First-principles data

At the the study of a defect (r2SCAN, against HSE06's band edges) level, the sodium interstitial in BeO (beryllia) [P6_3mc, No. 186] shows an energy of formation of the defect with the Fermi energy at the gap centre, in the growth limit that favours it of 6.58 eV and a mid-gap formation enthalpy ΔHf of the Na interstitial (Δμ_Na = 0 relative to the element) of 6.58 eV.
At the r2SCAN, against HSE06's band edges level, the hydrogen interstitial in Be4Si3BC3N [R3m, No. 160] shows a donor energy level below the bottom of the conduction band of 1.12 eV, an acceptor ionization energy ΔEA from the valence band edge of 0.23 eV, a deepest defect level measured from the nearest band edge of 0.23 eV and an E_f(H_i⁺, EF = E_VBM) of 2.40 eV.